DFT results

Formula  Space group  Functional  Arithmetic mean of the Voigt and Reuss shear moduli [GPa]  Polycrystalline Young's modulus (Hill) [GPa]  Elastic modulus C11 [GPa]  Elastic modulus C12 [GPa]  Elastic modulus C13 [GPa]  Elastic modulus C33 [GPa]
PtPdGe4  P4/mmm  PET-OMAD-S (machine-learned potential)  6.90  20.30  124.5  117.0  108.3  130.1